Computed values

Calculations on In12P10S3 in R3 with r²SCAN+rVV10 yield a V/N of 25.7 Å3/atom.

With r2SCAN, we obtain for Ti3Nb2Mn6Zn in P-3m1 a heat of formation of -0.06 eV/atom.

With r²SCAN+U, we obtain for CrFeSr₂O₅ in P6₃/mmc, no. 194 a highest magnetic moment on any atom of 3.58 Bohr magnetons, a μ0M of 0.00 T and a lowest energy among non-FM spin configurations, referenced to FM of -150.1 meV per magnetic atom.

Calculations on Sr2YBiSe5 in C2/m (no spin) with r2SCAN yield a V/N of 31.5 Å3/atom.

With r²SCAN+rVV10, we obtain for Mn2Rh2S5 in P3m1 a V/N of 17.5 Å3/atom.

With r2SCAN, we obtain for a TiP-type HfAs(202̄1) slab a surface energy of 1.30 J/m2.

Calculations on RuFe₃CaSrSi₄ in P4/nmm, no. 129 with r2SCAN yield a modulus of elasticity in shear of 55 GPa and a Young's modulus E of 135 GPa.

Calculations on BeCaO₂ in I4̄2d, no. 122 with r2SCAN yield a bulk elastic modulus of 137 GPa.